First-principles data

[PET-OMat-S (machine-learned potential)] Mg3 Te7 Zn4 (R3m): bulk modulus = 39 GPa
[SevenNet-0 (machine-learned potential)] Al1 Pt1 Si1 (P4/nmm): bulk modulus = 150 GPa
[DFT (PBEsol)] Li2RbPSe3S (Cm): bulk modulus = 26 GPa
[PET-OMat-S (machine-learned potential)] Ti3MoRu2 (P4/mmm): bulk modulus = 195 GPa
[PET-OMAD-S (machine-learned potential)] Ga1 Se2 Y3 (Immm): bulk modulus = 70 GPa
[HSE06 hybrid DFT] Fe4 Si3 Zr1 (P4/mmm): bulk modulus = 254 GPa
[DFT (PBEsol)] Cl4 Cs1 In2 Tl1 (P2/m): bulk modulus = 21 GPa
[DFT (PBEsol)] Hf1 S5 Se3 Sn3 (R3m): bulk modulus = 38 GPa
[DFT (PBEsol)] ordered Ba₂Mg₀.₅Zn₁.₅Al (Cm): bulk modulus = 29 GPa
[PET-OMat-S (machine-learned potential)] C1 Cu2 Ni6 (Fm3̄m): bulk modulus = 198 GPa
[EAM (force field)] Pt2Al (Cmc21) (remark: doubtful: it relaxed to a cell whose proportions differ from the given one's by over 8%): bulk modulus = 184 GPa
[DFT (PBEsol)] Ge1 Ni5 (C2/m): bulk modulus = 223 GPa
[r2SCAN meta-GGA] In1 Pd3 (Pm3̄m): bulk modulus = 162 GPa
[PET-OMAD-S (machine-learned potential)] SiTeS (I212121): bulk modulus = 21 GPa
[HSE06 hybrid DFT] Al3 Cu1 Ni1 Rh1 (P4mm): bulk modulus = 164 GPa
[EAM (force field)] Au5 Ta1 (P6̄2m): bulk modulus = 150 GPa